Computed values

Crystal, Space group, Case, Theory, Remark, Result
TaNi3, P21/m, r2SCAN-optimized geometry with lattice parameters a < b < c, LAK, -, "product of bulk resistivity and electron mean free path ρ0λ (constant λ, conductivity averaged over directions) 22.8 ×10⁻¹⁶ Ω m²"
tetragonal Mo5Si3, I4/mcm, -, DFT (r2SCAN), not checked against measurements, "product of bulk resistivity and electron mean free path for current along a, with constant mean free path 15.2 ×10⁻¹⁶ Ω m²; ρλ along the c axis at constant λ 17.7 ×10⁻¹⁶ Ω m²; orientation-averaged ρ₀λ figure of merit in the constant-mean-free-path approximation 15.9 ×10⁻¹⁶ Ω m²"
LuOs2Si2, I4/mmm, r2SCAN-relaxed structure, LAK, -, "product of bulk resistivity and electron mean free path for current along a, with constant mean free path 13.2 ×10⁻¹⁶ Ω m²; ρλ along the c axis at constant λ 9.74 ×10⁻¹⁶ Ω m²; product of bulk resistivity and electron mean free path ρ0λ (constant λ, conductivity averaged over directions) 11.8 ×10⁻¹⁶ Ω m²"
pyrite-type RhSe2, -, r2SCAN-relaxed structure, hybrid DFT (HSE06), -, ρλ at constant λ 12.0 ×10⁻¹⁶ Ω m²
YGaI, P-3m1, r2SCAN-relaxed structure, r2SCAN+SOC, "without dispersion, so weakly bound layers or chains may lie too far apart", "product of bulk resistivity and electron mean free path for current along a, with constant mean free path 80.9 ×10⁻¹⁶ Ω m²; ρλ along the c axis at constant λ 281 ×10⁻¹⁶ Ω m²; product of bulk resistivity and electron mean free path ρ0λ (constant λ, conductivity averaged over directions) 106 ×10⁻¹⁶ Ω m²"
BaCuSb, P63/mmc, r2SCAN-relaxed structure, r2SCAN+SOC, "without dispersion, so weakly bound layers or chains may lie too far apart; its Fermi surface is small, so slight doping could change this greatly; it has a gap, or nearly one, in some functional, so may be no metal", "product of bulk resistivity and electron mean free path for current along a, with constant mean free path 278 ×10⁻¹⁶ Ω m²; ρλ along the c axis at constant λ 635 ×10⁻¹⁶ Ω m²; product of bulk resistivity and electron mean free path ρ0λ (constant λ, conductivity averaged over directions) 342 ×10⁻¹⁶ Ω m²"
SrAu2Sn2, P4/nmm, r2SCAN structure, r2SCAN+SOC, -, "product of bulk resistivity and electron mean free path for current along a, with constant mean free path 13.9 ×10⁻¹⁶ Ω m²; ρλ along the c axis at constant λ 26.8 ×10⁻¹⁶ Ω m²; product of bulk resistivity and electron mean free path ρ0λ (constant λ, conductivity averaged over directions) 16.5 ×10⁻¹⁶ Ω m²"
CoGa3, P42/mnm, r2SCAN-relaxed structure, r2SCAN+SOC, -, "product of bulk resistivity and electron mean free path for current along a, with constant mean free path 36.4 ×10⁻¹⁶ Ω m²; ρλ along the c axis at constant λ 31.2 ×10⁻¹⁶ Ω m²; product of bulk resistivity and electron mean free path ρ0λ (constant λ, conductivity averaged over directions) 34.5 ×10⁻¹⁶ Ω m²"
BaPt, P63/mmc, r2SCAN-relaxed structure, r2SCAN+SOC, -, "product of bulk resistivity and electron mean free path for current along a, with constant mean free path 56.2 ×10⁻¹⁶ Ω m²; ρλ along the c axis at constant λ 52.1 ×10⁻¹⁶ Ω m²; product of bulk resistivity and electron mean free path ρ0λ (constant λ, conductivity averaged over directions) 54.8 ×10⁻¹⁶ Ω m²"
Lu3Os, Pnma, "r2SCAN structure, axes c < a < b", hybrid DFT (HSE06), -, "product of bulk resistivity and electron mean free path for current along a, with constant mean free path 42.4 ×10⁻¹⁶ Ω m²; product of bulk resistivity and electron mean free path for current along b, with constant mean free path 28.8 ×10⁻¹⁶ Ω m²; ρλ along the c axis at constant λ 38.8 ×10⁻¹⁶ Ω m²; product of bulk resistivity and electron mean free path ρ0λ (constant λ, conductivity averaged over directions) 35.7 ×10⁻¹⁶ Ω m²"
ScPd, Pm-3m, -, LAK, not checked against measurements, ρλ at constant λ 7.84 ×10⁻¹⁶ Ω m²
LaB6, Pm-3m, r2SCAN-relaxed structure, DFT-PBEsol, -, ρλ at constant λ 16.3 ×10⁻¹⁶ Ω m²
ZrIr, Cmcm, -, TASK, not checked against measurements, "product of bulk resistivity and electron mean free path for current along a, with constant mean free path 9.53 ×10⁻¹⁶ Ω m²; product of bulk resistivity and electron mean free path for current along b, with constant mean free path 48.0 ×10⁻¹⁶ Ω m²; ρλ along the c axis at constant λ 20.4 ×10⁻¹⁶ Ω m²; orientation-averaged ρ₀λ figure of merit in the constant-mean-free-path approximation 17.2 ×10⁻¹⁶ Ω m²"
inverse perovskite La3InN, -, r2SCAN-relaxed structure, r2SCAN+SOC, "without dispersion, so weakly bound layers or chains may lie too far apart", ρλ at constant λ 24.9 ×10⁻¹⁶ Ω m²
InTaSe2, P-6m2, r2SCAN-relaxed structure, hybrid DFT (HSE06), the lattice has imaginary phonons at 295 K in one or more functionals, "product of bulk resistivity and electron mean free path for current along a, with constant mean free path 18.9 ×10⁻¹⁶ Ω m²; ρλ along the c axis at constant λ 36.0 ×10⁻¹⁶ Ω m²; product of bulk resistivity and electron mean free path ρ0λ (constant λ, conductivity averaged over directions) 22.5 ×10⁻¹⁶ Ω m²"
Nb4AlC3, P63/mmc, r2SCAN-relaxed structure, DFT-PBEsol, -, "product of bulk resistivity and electron mean free path for current along a, with constant mean free path 18.6 ×10⁻¹⁶ Ω m²; ρλ along the c axis at constant λ 39.5 ×10⁻¹⁶ Ω m²; product of bulk resistivity and electron mean free path ρ0λ (constant λ, conductivity averaged over directions) 22.6 ×10⁻¹⁶ Ω m²"
La2Ni2I, P-6m2, r2SCAN-relaxed structure, r2SCAN+SOC, "without dispersion, so weakly bound layers or chains may lie too far apart", "product of bulk resistivity and electron mean free path for current along a, with constant mean free path 18.3 ×10⁻¹⁶ Ω m²; ρλ along the c axis at constant λ 58.7 ×10⁻¹⁶ Ω m²; product of bulk resistivity and electron mean free path ρ0λ (constant λ, conductivity averaged over directions) 23.7 ×10⁻¹⁶ Ω m²"
ullmannite-type PdSbS, P213, r2SCAN structure, LAK, -, ρλ at constant λ 39.6 ×10⁻¹⁶ Ω m²
AgCd, Pm-3m, r2SCAN-relaxed structure, DFT-PBEsol, the lattice has imaginary phonons at 295 K in one or more functionals, ρλ at constant λ 9.06 ×10⁻¹⁶ Ω m²
Pt7Cu, Fm-3m, -, DFT-PBEsol, not checked against measurements, ρλ at constant λ 4.86 ×10⁻¹⁶ Ω m²
Ru2Si, Pnma, "r²SCAN meta-GGA geometry, axes labelled c, a, b from longest to shortest", DFT (r2SCAN), -, "product of bulk resistivity and electron mean free path for current along a, with constant mean free path 15.8 ×10⁻¹⁶ Ω m²; product of bulk resistivity and electron mean free path for current along b, with constant mean free path 9.16 ×10⁻¹⁶ Ω m²; ρλ along the c axis at constant λ 14.3 ×10⁻¹⁶ Ω m²; product of bulk resistivity and electron mean free path ρ0λ (constant λ, conductivity averaged over directions) 12.4 ×10⁻¹⁶ Ω m²"
CsCl-type YTl, -, r2SCAN-relaxed structure, DFT (r2SCAN), -, ρλ at constant λ 19.0 ×10⁻¹⁶ Ω m²
WAl12, Im-3, r2SCAN structure, LAK, -, ρλ at constant λ 22.9 ×10⁻¹⁶ Ω m²
Mg2Ni3P, R-3m, -, RPBE, not checked against measurements, "product of bulk resistivity and electron mean free path for current along a, with constant mean free path 16.4 ×10⁻¹⁶ Ω m²; ρλ along the c axis at constant λ 6.25 ×10⁻¹⁶ Ω m²; orientation-averaged ρ₀λ figure of merit in the constant-mean-free-path approximation 10.6 ×10⁻¹⁶ Ω m²"
L12 Cu3Au, -, -, DFT (r2SCAN), not checked against measurements, ρλ at constant λ 9.21 ×10⁻¹⁶ Ω m²
SrHg, Pm-3m, r2SCAN-relaxed structure, DFT-PBEsol, -, ρλ at constant λ 14.6 ×10⁻¹⁶ Ω m²
Pd5Cu5B2, F-43m, r2SCAN-relaxed structure, r2SCAN+SOC, -, ρλ at constant λ 22.6 ×10⁻¹⁶ Ω m²
Y5Ru2, C2/c, "r2SCAN structure, axes b < c < a", LAK, -, "product of bulk resistivity and electron mean free path ρ0λ (constant λ, conductivity averaged over directions) 33.3 ×10⁻¹⁶ Ω m²"
Hf2Al, I4/mcm, r2SCAN-relaxed structure, hybrid DFT (HSE06), -, "product of bulk resistivity and electron mean free path for current along a, with constant mean free path 21.6 ×10⁻¹⁶ Ω m²; ρλ along the c axis at constant λ 8.49 ×10⁻¹⁶ Ω m²; product of bulk resistivity and electron mean free path ρ0λ (constant λ, conductivity averaged over directions) 14.3 ×10⁻¹⁶ Ω m²"
LuRu3B2, P6/mmm, -, DFT-PBEsol, not checked against measurements; the phonons aren't converged; the lattice has imaginary phonons at 295 K in one or more functionals, "product of bulk resistivity and electron mean free path for current along a, with constant mean free path 13.4 ×10⁻¹⁶ Ω m²; ρλ along the c axis at constant λ 8.47 ×10⁻¹⁶ Ω m²; orientation-averaged ρ₀λ figure of merit in the constant-mean-free-path approximation 11.2 ×10⁻¹⁶ Ω m²"
HfGa, Pbcm, "r²SCAN geometry, cell setting with c < b < a", DFT (r2SCAN), -, "product of bulk resistivity and electron mean free path for current along a, with constant mean free path 84.3 ×10⁻¹⁶ Ω m²; product of bulk resistivity and electron mean free path for current along b, with constant mean free path 30.3 ×10⁻¹⁶ Ω m²; ρλ along the c axis at constant λ 17.8 ×10⁻¹⁶ Ω m²; product of bulk resistivity and electron mean free path ρ0λ (constant λ, conductivity averaged over directions) 29.7 ×10⁻¹⁶ Ω m²"
SrAg5, P6/mmm, -, RPBE, not checked against measurements, "product of bulk resistivity and electron mean free path for current along a, with constant mean free path 16.2 ×10⁻¹⁶ Ω m²; ρλ along the c axis at constant λ 8.64 ×10⁻¹⁶ Ω m²; orientation-averaged ρ₀λ figure of merit in the constant-mean-free-path approximation 12.6 ×10⁻¹⁶ Ω m²"